Simulation summary

formula  space group  functional  remark  bulk over shear modulus  longitudinal sound speed [km/s]  transverse sound speed [km/s]  mean sound speed [km/s]  Debye temperature [K]  minimum lattice thermal conductivity [W/(m K)]
magnesium palladium antimonide MgPd7Sb2  I4/mmm  r²SCAN  metallic, and in good metals electrons carry most of the heat  3.26  4.48  2.09  2.36  270  0.71
Sr3PtIn3 intermetallic  C2/m  r²SCAN  metallic, and in good metals electrons carry most of the heat  2.22  3.13  1.66  1.86  176  0.36
Nb6FeRh intermetallic  Pm-3  r²SCAN  metallic, and in good metals electrons carry most of the heat  2.33  5.86  3.06  3.43  398  1.0
Zn2NiAsO6  C2/c  r²SCAN+U  -  2.84  6.65  3.26  3.66  501  1.5